Calculated properties

NiAg3 (space group Pm-3m), (111) surface, 6.8 Å film | DFT (r2SCAN) | WF: 4.68 eV
AuMg, (110) surface slab, thickness ~9 Å, Ag replacing the outermost Au atoms | DFT (PBEsol) | WF: 4.05 eV
W₂GeSi₃(010) (space group Amm2), film 4.6 angstroms in thickness | rSCAN | WF: 4.74 eV
Zr₃MoN₄(112̄0) (space group P6̄m2), film 6.2 angstroms in thickness | DFT (PBE) | WF: 3.60 eV
NbWS₄ (space group Pm), 2D slab, 2-layer | PBE+D3(BJ) | WF: 5.79 eV
TiAl2, (001) film, about 12 Å thick, with Ga for the outermost Al | DFT-LDA | WF: 4.43 eV
fluorite-type CoSi₂(111), film 18.4 angstroms in thickness | DFT-LDA | WF: 5.25 eV; vs lab value: CoSi2 (Fm-3m): work function = 4.4 eV (approximate mid-value of reported values)
FeCo2Ni (space group P4/mmm), (110) surface, 6.9 Å film | DFT-LDA | WF: 4.69 eV